Calculated properties

formula, space group, method, result
Hf4Co2In3Ga2, No. 10, r2SCAN, "sizes of spin moments (with spin-orbit coupling, Co) 0.87 μB"
FrCuPuS3, No. 63, r²SCAN+rVV10, "sizes of spin moments (with spin-orbit coupling, Pu) 3.89 μB; net spin moment (with spin-orbit coupling) 3.86 μB per formula unit"
Rb2CdPaSe4, No. 10, r²SCAN+rVV10, "sizes of spin moments (with spin-orbit coupling, Pa) 0.90 μB"
Fr2LiEuAt6, No. 225, r²SCAN+rVV10, "sizes of spin moments (with spin-orbit coupling, Eu) 6.63 μB; net spin moment (with spin-orbit coupling) 6.43 μB per formula unit"
K4PaU3O12, No. 229, r²SCAN+U, "sizes of spin moments (with spin-orbit coupling, U) 0.86 μB"
KLiPuSe3, Cmcm, r²SCAN+rVV10, "sizes of spin moments (with spin-orbit coupling, Pu) 3.99 μB"
HfFeIrGa, F-43m, r2SCAN, "sizes of spin moments (with spin-orbit coupling, Fe) 1.06 μB"
K2PuCl4F2, No. 2, r²SCAN+U, "sizes of spin moments (with spin-orbit coupling, Pu) 3.32 μB; net spin moment (with spin-orbit coupling) 3.86 μB per formula unit"
Li2CaUTe4, P2/m, r²SCAN+rVV10, "sizes of spin moments (with spin-orbit coupling, U) 2.06 μB"
PaZrMoO6, No. 163, r²SCAN+U, "sizes of spin moments (with spin-orbit coupling, Mo) 1.86 μB"
Cs2TaNiSe4, No. 15, r²SCAN+rVV10, "sizes of spin moments (with spin-orbit coupling, Ni) 0.85 μB; net spin moment (with spin-orbit coupling) 1.00 μB per formula unit"
CdMn2SnCl8, P2/m, r²SCAN+U+rVV10, "sizes of spin moments (with spin-orbit coupling, Mn) 4.50 μB"
Eu3PbN, No. 221, r²SCAN+rVV10, "sizes of spin moments (with spin-orbit coupling, Eu) 6.51 μB; sizes of spin moments (with spin-orbit coupling, Pb) 0.15 μB; sizes of spin moments (with spin-orbit coupling, N) 0.30 μB; net spin moment (with spin-orbit coupling) 20.07 μB per formula unit"
Nb3Fe8Ir, R3m, r2SCAN, "sizes of spin moments (with spin-orbit coupling, Ir) 0.56 μB; net spin moment (with spin-orbit coupling) 17.91 μB per formula unit"
Sc3CoPt2, Cmmm, r2SCAN, "sizes of spin moments (with spin-orbit coupling, Co) 1.55 μB; net spin moment (with spin-orbit coupling) 0.98 μB per formula unit"
K3InU3S8, No. 166, r²SCAN+rVV10, "sizes of spin moments (with spin-orbit coupling, U) 2.15 μB; net spin moment (with spin-orbit coupling) 7.53 μB per formula unit"
K3Mn2PaSe6, No. 12, r²SCAN+rVV10, "sizes of spin moments (with spin-orbit coupling, Mn) 4.44 μB"
CsPuP2S7, No. 14, r²SCAN+rVV10, "sizes of spin moments (with spin-orbit coupling, Pu) 4.62 μB; net spin moment (with spin-orbit coupling) 4.86 μB per formula unit"
Sr2UHfP4, P2/m, r2SCAN, "sizes of spin moments (with spin-orbit coupling, U) 1.70 μB; net spin moment (with spin-orbit coupling) 1.74 μB per formula unit"
CuTeF6, Cc, r²SCAN+U, "sizes of spin moments (with spin-orbit coupling, Cu) 0.77 μB"
Li2CeThTe4, No. 10, r²SCAN+rVV10, "sizes of spin moments (with spin-orbit coupling, Ce) 1.11 μB"
PdNbI6, No. 12, r²SCAN+rVV10, "sizes of spin moments (with spin-orbit coupling, Nb) 0.79 μB"
EuHg3, P63/mmc, r2SCAN, "sizes of spin moments (with spin-orbit coupling, Eu) 6.84 μB"
SrPb2PuO6, No. 12, r²SCAN+U, "sizes of spin moments (with spin-orbit coupling, Pu) 1.70 μB"